First-principles data

amorphous InGaZnO4, Zn atom (neighbours O at 1.88, 1.92, 1.96 and 2.02 Å; H at 1.98 Å; nearest metal Zn at 3.04 Å; 1.98 Å from the defect) at interstitial H (charge 0; as H on metal; nearest metals Zn at 2.0 Å, Ga at 2.3 Å, Ga at 2.5 Å, Zn at 2.6 Å and Zn at 2.7 Å)
functional: LAK on r2SCAN geometries
remark: a learned potential made the glass; the structure isn't a minimum in HSE06; this form is never the stable one in HSE06
site-projected s spin magnetisation (PAW sphere): -0.012 electrons
p spin population ρp inside the atom's PAW sphere: -0.008 electrons
nd↑ − nd↓ in the atom's PAW sphere: 0.058 electrons

amorphous gallium-zinc oxide (5:1 Ga:Zn), Zn atom (neighbours O at 1.96, 1.97, 2.01 and 2.16 Å; nearest metal Zn at 2.86 Å; 5.07 Å from the defect) at an O vacancy holding two H (charge +1; as one H on metal and a hydroxyl; the missing O was bonded to 3 Ga; nearest metals Ga at 1.8 Å, Ga at 1.9 Å, Ga at 2.3 Å, Zn at 2.8 Å and Ga at 3.0 Å)
functional: LAK on r2SCAN geometries
remark: a learned potential made the glass; this form is never the stable one in HSE06
site-projected s spin magnetisation (PAW sphere): 0.004 electrons
p spin population ρp inside the atom's PAW sphere: 0.002 electrons
nd↑ − nd↓ in the atom's PAW sphere: 0.001 electrons

amorphous In-Ga-Zn-O (In:Ga:Zn = 5:1:6), O atom (neighbours Ga at 1.81 Å (which has 3 O), Zn at 2.01 Å (5 O), Zn at 2.03 Å (4 O), Zn at 2.42 Å (5 O); 2.6 Å from the defect) at an O vacancy (charge +1; the missing O was bonded to 2 In and 1 Ga; nearest metals Ga at 1.6 Å, In at 2.0 Å, Zn at 3.2 Å, Zn at 3.3 Å and In at 3.3 Å)
functional: LAK on r2SCAN geometries
remark: a learned potential made the glass; this form is never the stable one in HSE06
site-projected s spin magnetisation (PAW sphere): 0.003 electrons
p spin population ρp inside the atom's PAW sphere: 0.060 electrons

amorphous In-Ga-Zn oxide (In:Ga:Zn = 5:1:3), O atom (neighbours Zn at 1.96 Å (which has 4 O), In at 2.09 Å (6 O), In at 2.17 Å (3 O), In at 2.55 Å (6 O); 4.23 Å from the defect) at an O vacancy holding one H (charge 0; as H on metal; the missing O was bonded to 2 In, 1 Ga and 1 Zn; nearest metals Ga at 2.0 Å, In at 2.1 Å, In at 2.2 Å, Zn at 2.4 Å and In at 3.4 Å)
functional: LAK on r2SCAN geometries
remark: a learned potential made the glass; this form is never the stable one in HSE06
site-projected s spin magnetisation (PAW sphere): 0.003 electrons
p spin population ρp inside the atom's PAW sphere: 0.054 electrons